{"compound": "CdBr3", "space_group": "C2", "method": "HSE12", "min. optical phonon freq. at Γ (imag. as negative) [1/cm]": 18.47}
{"compound": "ZrNbIn", "space_group": "No. 107", "method": "DFT (PBEsol)", "min. optical phonon freq. at Γ (imag. as negative) [1/cm]": 157.6}
{"compound": "V2Pd", "space_group": "Fmmm", "method": "DFT (PBEsol)", "min. optical phonon freq. at Γ (imag. as negative) [1/cm]": 76.32, "λep": 0.680, "mean free path of electrons at room temperature [nm]": 2.960}
{"compound": "Rb4Li2BiSb", "space_group": "No. 38", "system": "+3% uniaxial strain parallel to [001]", "method": "HSE12", "min. optical phonon freq. at Γ (imag. as negative) [1/cm]": 42.41}
{"compound": "Ga4PAs2Sb", "space_group": "Pmm2", "method": "DFT-LDA", "min. optical phonon freq. at Γ (imag. as negative) [1/cm]": 55.53}
{"compound": "AuCu2Zn", "space_group": "No. 139", "method": "DFT (PBEsol)", "min. optical phonon freq. at Γ (imag. as negative) [1/cm]": 103.5, "phonon-limited in-plane resistivity ρab at room temperature [micro-ohm cm]": 3.905, "ρc (phonon-limited, 300 K) [micro-ohm cm]": 4.125, "λep": 0.251, "mean free path of electrons at room temperature [nm]": 19.91}
{"compound": "WCoCuAl", "space_group": "No. 99", "method": "EAM (force field)", "remark": "doubtful: it relaxed to a cell whose proportions differ from the given one's by over 8%", "min. optical phonon freq. at Γ (imag. as negative) [1/cm]": 131.9}
{"compound": "W2Au3Zn", "space_group": "No. 123", "method": "PET-OMat-S (machine-learned potential)", "min. optical phonon freq. at Γ (imag. as negative) [1/cm]": 45.11}
{"compound": "Co2AuIn", "space_group": "No. 123", "method": "MACE-MPA-0 (machine-learned potential)", "min. optical phonon freq. at Γ (imag. as negative) [1/cm]": 40.66}
{"compound": "Sc2SiAl", "space_group": "No. 51", "method": "DFT (PBEsol)", "min. optical phonon freq. at Γ (imag. as negative) [1/cm]": 115.5}
{"compound": "Ba2MnTeO6", "space_group": "No. 225", "system": "+0.75% equibiaxial strain in (001)", "method": "HSE06 hybrid DFT", "remark": "not the ground state", "min. optical phonon freq. at Γ (imag. as negative) [1/cm]": 93.14}
{"compound": "wolframite-type GaTaO4", "system": "-2.4% equibiaxial strain in (001)", "method": "MACE-MPA-0+D3(BJ) (machine-learned potential)", "min. optical phonon freq. at Γ (imag. as negative) [1/cm]": 112.6}